Calculated properties

When SrLaGaO$_{4}$ (I4mm) (uniaxial [110] strain of -1%) is calculated with PBE0@PBE, the calculated minimum direct band gap is 6.134 eV.

When Ta$_{4}$WC$_{5}$ (I4/m) is calculated with PBE, the calculated band gap E$_{g}$ is 0.0 eV.

When MgCr$_{4}$Se$_{8}$ (R3m) (constrained to the MgCr$_{4}$S$_{8}$ lattice) is calculated with HSE06, the calculated band gap E$_{g}$ is 0.0 eV.

When Nb3CN2 (C2/m) is calculated with PET-OMAD-S (machine-learned potential), the atomic volume is 11 A^3/atom.

We ran PET-OMat-S+D3(BJ) (machine-learned potential) on zinc-blende AlP (F$\bar{4}$3m) (constrained to the GaP lattice) and found that its incompressibility is 89 GPa. Experimentally, unstrained AlP (F-43m) has a bulk modulus of 95 GPa.

When TlScTi$_{2}$S$_{6}$ (Pmm2) is calculated with PBE, the atomic volume is 22 A^3/atom.

When SiGe (P63/mmc) is calculated with PBE, the incompressibility is 72 GPa.

When CoNi$_{2}$WO$_{6}$ (R3) (pressure: 8 GPa) is calculated with PET-OMat-S (machine-learned potential), the atomic volume is 10 A^3/atom.